HSE06 run on V3F10 [Pmma] finished: theoretical Eg = 0.0 eV
r2SCAN run on LaNbSi3 [P63/mmc] finished: imaginary part of the dielectric constant due to interband transitions at 0.5 eV = 28, imaginary part of the dielectric constant due to interband transitions at 0.75 eV = 29, imaginary part of the dielectric constant due to interband transitions at 1 eV = 14, imaginary part of the dielectric constant due to interband transitions at 1.25 eV = 14, imaginary part of the dielectric constant due to interband transitions at 1.5 eV = 20, imaginary part of the dielectric constant due to interband transitions at 2 eV = 21
r2SCAN run on Mg6AuIn [P-6m2] finished: bare Drude plasma energy = 5.61 eV, lowest of the three principal unscreened plasma energies = 5.48 eV, ħω of the lowest plasmon = 11.19 eV, LSPR quality factor −ε′/ε″ (λ = 633 nm) = 1.1, solar-weighted absorptance of an optically thick sample = 20 %, visible light transmittance of a 10 nm film = 17 %
r2SCAN+rVV10 run on SrCaCuTe3 [Cmcm] finished: ⟨V_Bader⟩(Sr) = 20.4 Å^3, ⟨V_Bader⟩(Ca) = 14.1 Å^3, ⟨V_Bader⟩(Cu) = 16.3 Å^3, ⟨V_Bader⟩(Te) = 42.6 Å^3
r2SCAN run on Hf2ZrFe2Pd2As4 [Pm] finished: cell volume per atom = 17 Å³ per atom
r2SCAN run on Sc2PdSi3 [Fmmm] finished: Fermi-level DOS projected onto Sc 3d orbitals (per eV per Sc atom) = 0.86, Fermi-level DOS projected onto Pd 4d orbitals (per eV per Pd atom) = 0.18, Fermi-level DOS projected onto Si 3p orbitals (per eV per Si atom) = 0.16
r2SCAN+rVV10 shifted to the HSE06 gap run on Sr4NpN4 [C2/m] finished: theoretical offset of the absorption onset above the band gap = 0.64 eV, direct optical absorption onset E_onset at 10 μm⁻¹ = 0.89 eV, α_direct at λ = 589 nm = 15 per μm, ideal PCE at 0.5 μm absorber thickness (direct transitions only) = 0.2 %
r2SCAN run on Na2Ca2NpO6 [C2/m], 237Np Mössbauer spectrum finished: δ(Np) relative to NpAl2 = -61 mm/s
r2SCAN run on Sc4Pd2Zn5 [P2/m] finished: reflectance at 450 nm = 46 %, reflectance at 550 nm = 54 %, reflectance at 633 nm = 65 %, reflectance at 650 nm = 66 %
r2SCAN+rVV10 run on Ba4AgAsI2 [P2/m] finished: shortest Ba–Ag bond length = 3.20 Å, shortest Ba–As bond length = 3.22 Å, shortest Ba–I bond length = 3.57 Å
r2SCAN run on Y4Co4Al [C2/m] finished: number of electrons in occupied 4d states per Y atom = 2.1, occupied Y 4d band centre relative to EF = -1.95 eV, number of electrons in occupied 3d states per Co atom = 7.9, occupied Co 3d band centre relative to EF = -2.08 eV, number of electrons in occupied 3p states per Al atom = 2.5, occupied Al 3p band centre relative to EF = -2.50 eV
r2SCAN+rVV10 run on Rb2Tl2Br5 [Ima2] finished: ρλ figure of merit along the worst transport axis = 792 ×10⁻¹⁶ Ω m²
r2SCAN run on Sr2Ag2Zn3 [C2/m] finished: ratio of absorption cross-section to particle volume for a small sphere suspended in water at wavelengths of 400 to 700 nm = 32 μm²/μm³, ratio of absorption cross-section to particle volume for a small sphere suspended in water at wavelengths of 700 to 1350 nm = 4.8 μm²/μm³
r2SCAN run on Pd4Pt4Au [I4/mmm] finished: palladium site moment = 0.33 μB, platinum site moment = 0.39 μB, gold site moment = 0.08 μB
r2SCAN run on LaRuC2 [Amm2] finished: bandwidth of hyperbolic dispersion = 0.43 eV, avg. Im ε_inter for λ from 800 to 2500 nm = 12
r2SCAN+rVV10 run on Sr2CaGaO [P4/mmm] finished: bare Drude plasma energy = 2.55 eV, lowest of the three principal unscreened plasma energies = 2.36 eV, ħω of the lowest plasmon = 8.33 eV, solar-weighted absorptance of an optically thick sample = 61 %, visible light transmittance of a 10 nm film = 41 %, bandwidth of hyperbolic dispersion = 0.00 eV